Calculated properties

## monoclinic PtSi2O4 (space group P21/c), -1% strain applied along the [100] axis
r²SCAN+rVV10 results
remark: doubtful
mh* (harmonic average over directions): 0.679 m₀